reaction Ru(C2H5)Cp(CO)2* → Ru(CH3CH)Cp(CO)2* + H* on Ru(10-15) by harmonic transition-state theory on RPBE//rev-vdW-DF2 => log10 of the forward rate constant in s⁻¹ at 200 °C 11.1, log10 of the forward rate constant in s⁻¹ at 300 °C 11.5, log10 of the forward rate constant in s⁻¹ at 400 °C 11.8, log10 k_b (s⁻¹ per site, unit coverages) at 300 °C 5.2, log10 of the reactive sticking probability at 300 °C -1.5